r2SCAN with HSE06 band edges run on Mg/3C-SiC (110) interface (remark: this method failed its lab check) finished: electron barrier = 0.66 eV, hole barrier = 1.56 eV; vs experiment: Mg on SiC (6H): Schottky barrier for electrons = 0.3 eV ((0001) face, n-type, Si-face, as-deposited contact)
r2SCAN run on largely disordered Re3Ca on amorphous HfSiO4 (remark: a learned potential made the glass) finished: work function of the parted electrode = 2.677 eV, unrelaxed work of separation = 3.394 J/m²